Calculated properties

An O atom (bonded to 1 In, 1 Ga and 2 Zn at 1.94 to 2.17 Å) in low-density a-InGaZnO₄ model with ρ = 5.53 g·cm⁻³ (defect-free, melt-quenched sample 3) was studied in LAK on r²SCAN geometries (remark: such values missed their lab check; a learned potential made the glass; the sign means little, as η is near 1), where its quadrupole coupling C_Q of ¹⁷O equals 2.23 MHz.
The reaction Ge-O + HF → Ge-F + H-O of one molecule with one Ge-O bond in glassy GeO₂ (at one 1.76 Å bond picked as typical, with the attacked Ge bonded to O at 1.74, O at 1.76, O at 1.76 and O at 1.77 Å, and the leaving O to 2 Ge at an angle of 126° to the bond) was studied in r²SCAN+rVV10 (remark: not checked against measurements; a learned potential made the glass), where its energy of the molecule beside the bond before it reacts (relative to the free gas and the empty glass) equals -0.50 eV.
Within PBE0-D3(BJ)//ωB97X-D3(BJ), the gas-phase dissociative electron attachment e⁻ + CF3CHFCF3 → CF3CHCF3⁻ + F (parent molecule: 1,1,1,2,3,3,3-heptafluoropropane) (remark: not checked against measurements) is found to have a thermochemical threshold energy at 0 K of 2.04 eV.
an extra Sr atom in organosilicate glass (SiCOH) with CH2 as a quarter of its bridges (mean over cells' lowest sites) was studied in DD-PBE0 on r²SCAN geometries (remark: not checked against measurements; the glass is a bond-switching model), where its transition level above valence band (+2/0) equals 5.38 eV.